First-principles data

[MACE-MPA-0+D3(BJ) (machine-learned potential)] SnPtSe2S2, two-dimensional (2D) nanosheet, biaxially strained in plane by +3%: lowest zone-centre optic mode frequency (negative when imaginary) = 82.14 cm^-1